Formula	Space group	System	Method	Result
CrNbTe4	P2/m	-	rev-vdW-DF2	electronic density of states near the Fermi level (within about 0.2 eV) 0.512 states/eV per atom; spin polarisation of the electronic states near the Fermi level -7.06 %; maximum atom-resolved spin moment 2.575 Bohr magnetons
Ti3Pd3GeSi2	P-62m	-	DFT (LDA)	electronic density of states near the Fermi level (within about 0.2 eV) 0.530 states/eV per atom
Bi2RuFeO6	R3	-	DFT-r2SCAN	electronic density of states near the Fermi level (within about 0.2 eV) 0.613 states/eV per atom; spin polarisation of the electronic states near the Fermi level 0.81 %; maximum atom-resolved spin moment 3.925 Bohr magnetons
potarite (PdHg)	P4/mmm	-	revPBE	electronic density of states near the Fermi level (within about 0.2 eV) 0.256 states/eV per atom; mean Fermi speed 9.948 10⁵ m/s
TaW2CN2	Amm2	-	DFT-PBEsol	electronic density of states near the Fermi level (within about 0.2 eV) 0.332 states/eV per atom
SnCuO2	P4mm	-	LDA (VWN)	electronic density of states near the Fermi level (within about 0.2 eV) 0.434 states/eV per atom; mean Fermi speed 3.286 10⁵ m/s
C15 ScIr2	Fd-3m	+1.6% biaxial strain in the (110) plane	DFT-r2SCAN	electronic density of states near the Fermi level (within about 0.2 eV) 0.649 states/eV per atom
omega-phase titanium	-	+2% equibiaxial strain in (10-10)	DFT (LDA)	electronic density of states near the Fermi level (within about 0.2 eV) 1.050 states/eV per atom